We ran HSE06 ΔSCF on r2SCAN geometries on an O atom (neighbours In at 2.13 Å (which has 5 O), Ga at 2.17 Å (5 O), In at 2.21 Å (5 O), In at 2.25 Å (6 O); 2.35 Å from the defect) at an O vacancy (charge +2; the missing O was bonded to 3 In and 1 Zn; nearest metals In at 2.2 Å, In at 2.4 Å, Zn at 2.5 Å, In at 2.5 Å and Zn at 3.1 Å) in InGaZnO4 (amorphous) (remark: not checked against measurements; a learned potential made the glass; without the cell's charged background, about 0.2 eV higher per unit of positive charge) and found that its core-electron binding energy shift ΔCEBE of O 1s from the O mean in the defect-free film is 0.38 eV.